Simulation summary

monoclinic Nb$_2$Sn$_3$Te$_{10}$ (C2/m, no. 12)
functional: r²SCAN
theoretical band gap: 0.00 eV

trigonal Sr$_2$TeCl$_2$ (P-3m1, no. 164), keeping the Ca$_2$TeCl$_2$ lattice
functional: HSE06+D3(BJ)
theoretical band gap: 3.55 eV

Zn3SnHg2S6 (P1), -1.2% uniaxial strain along [100]
functional: HSE
theoretical band gap: 1.32 eV

orthorhombic zirconium germanate (Cmmm, no. 65)
functional: GW (G₀W₀@LDA)
theoretical band gap: 3.19 eV

cubic LuCu$_5$
functional: LDA+SOC
theoretical band gap: 0.00 eV

Sc2GeO4 (R-3m), at 6 GPa
functional: HSE
theoretical band gap: 3.10 eV

tetragonal Sc$_6$AlN$_7$ (I4/mmm, no. 139), P = 3 GPa
functional: HSE
theoretical band gap: 0.95 eV

PbHg2Zn3Se6 (Pmm2)
functional: HSE
theoretical band gap: 1.26 eV

triclinic Cd$_2$Mg$_4$Se$_3$S$_3$ (P1, no. 1)
functional: mBJ
theoretical band gap: 3.38 eV

gamma-tungsten trioxide
functional: vdW-DF-cx
theoretical band gap: 1.53 eV
experiment: band gap 2.8 eV (n-type)

triclinic C$_4$N$_5$S$_3$ (P-1, no. 2), P = 1 GPa
functional: DFT-LDA
theoretical band gap: 0.00 eV

orthorhombic CsRbCd$_2$SbAs (Amm2, no. 38)
functional: HISS
theoretical band gap: 0.69 eV

monoclinic CaPbAl$_2$O$_5$ (Cm, no. 8)
functional: sX-LDA
theoretical band gap: 2.91 eV

rhombohedral CdSn$_3$S$_3$Se (R3m, no. 160)
functional: HSE
theoretical band gap: 0.40 eV

monoclinic ZnCdHg$_4$Se$_2$Te$_4$ (C2, no. 5)
functional: DD-RSH-CAM
theoretical band gap: 1.92 eV

tetragonal ditantalum silicide (I4/mcm, no. 140), [100] axis strained by +1.6%, remaining dimensions unchanged
functional: HSE
theoretical band gap: 0.00 eV
experiment: unstrained Ta2Si (I4/mcm): band gap 0 eV (metallic, no gap)